[DD-PBE0] self-trapped holes (a peroxide at charge +2) in amorphous Ga-Zn oxide (Ga:Zn = 1:2), mean over sites at the top of the valence band (remark: a learned potential made the glass; not checked against measurements, and a related check on crystals missed): (2+/0) thermodynamic transition level below the conduction band edge = 2.68 eV, (2+/0) thermodynamic transition level above the valence band edge = 1.27 eV
[DD-PBE0] a-In-Ga-O (In:Ga = 3:1) containing an O_i defect, where the defect of charge 0 is a peroxide species, first O coordinated to Ga at 2.07 Å and In at 2.25 and 2.61 Å, second to In at 2.05 and 2.19 Å (remark: a learned potential made the glass; not checked against measurements, and a related check on crystals missed; a single hole may be bound too weakly; one site in one model; a lower form of another sort isn't counted): (0/−) thermodynamic transition level below the conduction band edge = 0.67 eV, (0/−) thermodynamic transition level above the valence band edge = 2.33 eV